Computed values

Within HSE, B incorporated on the Si sublattice next to Zr incorporated on the Si sublattice in α-quartz silica is found to have a transition level above valence band (0/-1) of 2.06 eV and a transition level below conduction band (0/-1) of 5.72 eV. Mg incorporated on the Si sublattice next to a Si vacancy defect in 4H-silicon carbide was studied in HSE (remark: Mg_Si–v_Si(-1) can rearrange into a lower defect; the host may rearrange around Mg_Si–v_Si(-1); Mg_Si–v_Si(-2) can rearrange into a lower defect; Mg_Si–v_Si can rearrange into a lower defect), where its transition level above valence band (-1/-2) equals 1.71 eV and its transition level below conduction band (-1/-2) equals 1.43 eV. The (100) surface of Sc3SnC (space group Pm-3m) (ending in ScSn over Sc2C) was studied in r²SCAN, where its work function equals 3.49 eV. The (101) surface of Pd3As (space group I-4) (ending in Pd over Pd and PdAs) was studied in r²SCAN, where its work function equals 4.67 eV.